polar Pca2₁ phase of HfO2 with 3.12 cat.% Mg and compensating vacancies on 1.56% of O sites, (111) film, ε_xx = ε_yy = -1%, single SQS cell (Hf31MgO63) | DFT (r2SCAN) (remark: not checked against measurements) | mean static permittivity (at fixed strain) 20.8 | static permittivity normal to the film (at fixed strain) 21.8 | mean optical permittivity 4.64 | static permittivity along the long axis a (at fixed strain) 18.5 | static permittivity along b (at fixed strain) 22.1 | static permittivity along the polar axis c (at fixed strain) 21.7
normal As-As bond close to the interface between Al2O3 and the As-terminated In0.5Ga0.5As(001) surface, 1.2 Å into the In0.5Ga0.5As from interface 1, the upper As-terminated (001) face of In0.5Ga0.5As against Al2O3, total charge 0, reaction: among the atoms of As-As + H2, a step that breaks As-As and H-H and forms As-H and As-H | DFT (r2SCAN) (remark: one path at one site in one model; a more direct path may be much lower; not checked against measurements) | forward barrier 0.97 eV | reverse barrier 0.64 eV
the aqueous reaction H2O + Al(OH)2(OAlF(OH)(H2O))(H2O) → AlF(OH)2(H2O) + Al(OH)3(H2O), undissociated molecules at 1 mol/L in pure water, no explicit solvent | DLPNO-CCSD(T)/CBS//B3LYP-D4 plus ωB97M-V/SMD solvation (remark: checked against only a few measurements) | Gibbs energy of reaction at 25 °C 36.4 kJ/mol
gas-phase electron-impact dissociative ionization PH2(NH2) + e⁻ → NH2⁺ + PH2 + 2e⁻ | CCSD(T)//ωB97X-D3(BJ) (remark: not checked against measurements) | thermochemical threshold energy at 0 K 14.29 eV
ruthenium (10-10) surface (hcp) with one titanium adatom in each surface cell, cut leaving the top layer 0.78 Å over the layer below, lateral cell area 92 Å² | DFT (r2SCAN) (remark: not checked against measurements) | fraction of reflected electrons that keep their in-plane wavevector 0.65 | fraction of electrons reflected into another band 0.53
a-SiO2 (4.1 OH/nm²), reaction Ru(PhEt)(Et-chd) → Ru(PhEt)* + Et-chd (Ru(PhEt)(Et-chd) = (1-ethyl-1,4-cyclohexadiene)(ethylbenzene)ruthenium) at a full inhibitor layer of (dimethylamino)trimethylsilane (bound by SiMe3(NMe2) + H* → SiC3H9* + C2H7N; 2.8 per nm²), less one molecule per cell,, 1.45 nm² supercell | rev-vdW-DF2//r2SCAN+rVV10 (remark: not checked against measurements; a spectator ligand has slipped on or left its metal; one patch of a glass that a learned potential made; the slab has a lower form) | reaction energy (from the separated reactants to the separated products) 2.22 eV
MoP in P-6m2, free-standing 0.44 nm diameter [10-10] nanowire, 6 atoms per repeat, as Mo3P3, 300 K, current along the wire | RPBE on rescaled r2SCAN geometries (remark: not checked against measurements; partly reconstructed from the ideal cut) | ballistic conductance (Fermi level shifted by -0.2 eV) 0.646 G₀ | ballistic conductance (Fermi level shifted by -0.1 eV) 0.976 G₀ | ballistic conductance (Fermi level shifted by +0.1 eV) 0.943 G₀ | ballistic conductance (Fermi level shifted by +0.2 eV) 1.46 G₀
gas-phase dissociation NEt2 → CH3CHNCH2CH3 + H, parent molecule: diethylaminyl radical | PBE0-D3(BJ)//ωB97X-D3(BJ) (remark: not checked against measurements) | bond dissociation energy at 0 K 1.35 eV
a-InGaZnO4 (6.9 OH/nm²), surface O atom (bonded to H and Ga, and to Si of the adsorbate; 0.2 Å above the adsorbate-free surface's top heavy atom) beside intact adsorbed SiH2I2, surface coverage 0.86 nm⁻² | r2SCAN on r2SCAN+rVV10 geometries (remark: one small patch, and a learned potential made the glass; the surface is metastable, as it has a lower form; at best metastable, as a reacted form is lower) | Bader charge of O (ground state) -1.37 e | Bader charge of O (with the core hole, counting its charge) -0.93 e
gaseous AlEt3, name: triethylaluminium | ωB97M-V//ωB97X-D3(BJ) (remark: the ion is at best metastable) | Al 3p share of the extra electron's orbital in the relaxed anion 54 % | Al 3s share of the extra electron's orbital in the relaxed anion 13 % | H 1s share of the extra electron's orbital in the relaxed anion 8 % | C 2p share of the extra electron's orbital in the relaxed anion 6 % | share of the extra electron's orbital in the relaxed anion that lies outside the free atoms' occupied shells 15 % | root-mean-square radius of the extra electron's orbital in the relaxed anion 2.5 Å
single F-for-Ti substitution 5.1 Å under the mixed Si–Ti termination of Ti5Si3(0001), off-site relaxation of F | rev-vdW-DF2 | height of F above the clean surface's top atoms -3.76 Å | displacement of F from the lattice site 2.32 Å | distance from F to the nearest Ti 2.17 Å | Bader charge of F -0.84 e | largest displacement of a host atom 0.13 Å
complex of Rh(CH2CHCH2)2(SiH3) with CH3CHCH2 resulting from gas-phase silyl group transfer between Rh(CH2CHCH2)3 and SiH4, multiplicity = 1 | ωB97M-V//ωB97X-D3(BJ) (remark: not checked against measurements) | enthalpy at 298 K relative to the separated reactants -81.7 kJ/mol
gaseous Ir(Me-amd)(C2H4)2⁻, doublet, anion of: (N,N'-dimethylacetamidinato)bis(ethylene)iridium | ωB97X-D3(BJ) | zero-point energy 6.439 eV
amorphous multicomponent oxide with In, Ga and Zn cations in a mole ratio of 1:3:6, Ga atom (bonded to 5 O; 3.62 Å from the defect) at an O vacancy (charge +2; the missing O was bonded to 1 In and 3 Zn; nearest metals Zn at 2.2 Å, In at 2.4 Å, Zn at 2.8 Å, Ga at 3.0 Å and Zn at 3.0 Å) | LAK on r2SCAN geometries (remark: such values missed their lab check; a learned potential made the glass) | quadrupole coupling C_Q of ⁷¹Ga -20.4 MHz
AlMe3 adsorbed on TiN(111), with a full layer of NH in the places of the next N, adsorbed as the whole molecule, 1.08 per square nanometre | r2SCAN+rVV10 (remark: an idealized termination) | net Bader charge on the adsorbate 0.03 e | work function change on adsorption 1.57 eV
Fe_W-V_Se defect pair in a free-standing 2H-WSe2 monolayer | hybrid DFT (HSE06) (remark: such sites, shapes and spins missed their lab check) | Bader charge of the Fe atom (charge -1) 0.90 e | net spin moment (charge -2) 4 μB | distance from the Fe atom to its nearest neighbour, Se (charge -2) 2.42 Å | Bader charge of the Fe atom (charge -2) 0.94 e
gaseous BMe2(NHtBu), name: (tert-butylamino)dimethylborane | ωB97M-V without VV10//ωB97X-D3(BJ) (remark: not checked against measurements) | mean static electronic polarizability 14.8 Å³
gaseous Si2H6, name: disilane | ωB97X-D3(BJ) | Hirshfeld charge on the central Si atom 0.20 e | Hirshfeld charge on each lone H on the central Si -0.07 e | Hirshfeld charge on the silyl ligand 0.00 e
clean Si(001)-2×1, band of the Si-H stretch of SiH bonded to C and two Cl (one mode per cell) at the reacting site after the step SiH2Cl2(g) → SiHCl2* + H* (at the two atoms of one dimer (bare Si and bare C)), 2.4 nm² cell | DFT (PBEsol) (remark: not checked against measurements; the product may have lower forms; rough, from few k-points) | infrared intensity (per cell, summed over both in-plane directions) 170 km/mol
aqueous cleavage of the Ti-N bond of Ti(OH)3-NHTi(OH)3 (a cluster model of the oxidised surface of a nitride of Ti) by NH2OH (by its O), pathway with the entering group first bound to the metal, at 1 M etchant with 3 more explicit waters | ωB97M-V/C-PCM//B3LYP-D4 (remark: this method missed its lab check; rough, as its top isn't a saddle; the metal has fewer neighbors than in many solids, so may react far more easily than its film; the metal may hold too few waters; ωB97M-V's barriers on metals are below measured ones; forms with a further bridge, which can be much lower, were left out) | Gibbs energy barrier at 25 °C (largest rise from the reactants or any minimum reached first) 33.2 kJ/mol | log10 of the Eyring rate per bond in s⁻¹ (25 °C, 1 mol/L of etchant) 7.0
bare Mo(110), F atom (bonded to B, and to Mo of the surface; one of 3 alike) of intact adsorbed BF3, coverage 0.89 per nm² | r2SCAN ΔSCF on r2SCAN+rVV10 geometries (remark: not checked against measurements) | core-level F 1s binding-energy shift (relative to F bonded to B in gaseous BF3, after adding the adsorbate-free surface's work function) -4.05 eV | initial-state part of the F 1s shift (relative to F bonded to B in gaseous BF3, after adding the adsorbate-free surface's work function) -0.13 eV | final-state (screening) part of the F 1s shift (relative to F bonded to B in gaseous BF3, after adding the adsorbate-free surface's work function) -3.92 eV
3R-moly disulfide in R3m, La substitutional on Mo | r2SCAN+rVV10 (remark: this charge state isn't settled) | Bader charge of the La atom (defect charge -1) 1.57 e
unsupported 6-cation-layer (001) slab cleaved from ferroelectric o-Hf0.5Zr0.5O2 (Pca21), polar axis c, Hf and Zr in alternate planes, with 2 × (O replaced by NH) on each face per 26 Å² cell, faces named by its polarization as cut | r2SCAN on r2SCAN+rVV10 geometries (remark: not checked against measurements; the film left that phase as it relaxed, and what it became depends on the search) | excess energy per surface area (mean of both faces, relative to the crystal and free NH3 and H2O at 0 K) 2.800 J/m² | energy relative to the bulk monoclinic (P21/c) phase and free NH3 and H2O at 0 K 825.5 meV per cation
bare Co(0001), reaction HfCl4 → HfCl3* + Cl* at a full inhibitor layer of acetylacetone (enol) (bound by Hacac → C5H7O2* + ½ H2; 2.7 per nm²), less one molecule per cell,, 1.47 nm² cell, gas at 10 Pa | transition-state theory on r2SCAN+rVV10 (remark: not checked against measurements; from a constrained structure, not a true saddle; with estimated vibrations) | log10 of the prefactor of the reaction from the adsorbed state in s⁻¹ (250 °C) 13.1 | log10 of the rate constant of the reaction from the adsorbed state in s⁻¹ (250 °C) 7.3
free pair of neutral cadmium and hafnium atoms, lowest state found, V(r)/(Z_1Z_2e²/4πε_0r) | scalar-relativistic r2SCAN (remark: not checked against measurements) | screening function (0.4 Å apart) 0.0623 | screening function (0.45 Å apart) 0.0484 | screening function (0.5 Å apart) 0.0379 | screening function (0.6 Å apart) 0.0244 | screening function (0.7 Å apart) 0.0163 | screening function (0.8 Å apart) 0.0109
process SbH3(g) + e⁻ → SbH2(g) + H⁺(g) + 2e⁻ | PBE0-D3(BJ)//ωB97X-D3(BJ) (remark: not checked against measurements) | thermochemical threshold energy at 0 K 16.35 eV
clean Rh(111) surface, C atom (in C4H9S; bonded to 3 H and C) of reacted BuSH (split into C4H9S (on Rh) and H (on Rh)), surface coverage 1.01 nm⁻² | PBEsol ΔSCF on r2SCAN+rVV10 geometries (remark: its lab check passed, but had no case like this; other products may be lower) | core-level C 1s binding energy (from the Fermi level, calibrated to one measured line) 284.34 eV
wurtzite AlN with 25% B on the cation sublattice, zero external stress, random alloy modelled by one Al36B12N48 SQS, no domain walls | hybrid DFT (HSE06) (remark: not checked against measurements) | elastic constant C11 458 GPa | elastic constant C12 155 GPa | elastic constant C13 123 GPa | elastic constant C33 410 GPa | elastic constant C44 137 GPa
self-trapped holes (a peroxide at charge +2) in amorphous In-Ga-Zn oxide (In:Ga:Zn = 4:1:1), on atoms within a few Å of an O site at the top of the valence band, originally bonded to Zn at 1.91 Å, Zn at 1.91 Å, In at 2.12 Å | hybrid DFT (HSE06) (remark: a learned potential made the glass; not checked against measurements, and a related check on crystals missed; a single hole may be bound too weakly; one site in one model) | transition level below conduction band (+2/+1) 0.96 eV | transition level below conduction band (+1/0) 1.57 eV | transition level above valence band (+2/+1) 1.19 eV | transition level above valence band (+1/0) 0.58 eV
amorphous Al2O3 with 7.2 OH per nm², surface O atom (bonded to H and Al, and to W of the adsorbate; 0.1 Å below the adsorbate-free surface's top heavy atom) beside intact adsorbed WF6, coverage 0.90 per nm² | r2SCAN on r2SCAN+rVV10 geometries (remark: one small patch, and a learned potential made the glass; the surface is metastable, as it has a lower form; a bond of the surface opens) | Bader charge of O (ground state) -1.34 e | Bader charge of O (with the core hole, counting its charge) -0.82 e
Si-doped rutile TiO2 (1 Si replacing Ti in 8 formula units), P1 film, (110) orientation, epitaxially clamped to RuO2 | r2SCAN+rVV10 (remark: not checked against measurements; for one orientation of the dopants) | effective coordination number of Si 6 | largest displacement of Si from its ideal site 0.01 Å | largest displacement of O from its ideal site 0.20 Å
a-HfO2 (6.7 OH/nm²), reaction [C4H10O3P]H* + MoCl5 → [C4H10O3P]MoCl4* + HCl at a full inhibitor layer of butylphosphonic acid (bound by BuPO3H2 + OH* → PC4H10O3* + H2O; 3.3 per nm²), surface cell area 1.19 nm², p = 10 Pa | transition-state theory on rev-vdW-DF2//r2SCAN+rVV10 (remark: not checked against measurements; an unconfirmed saddle; one patch of a glass that a learned potential made; with estimated vibrations) | log10 of the rate constant of the reaction from the adsorbed state in s⁻¹ (400 °C) 6.3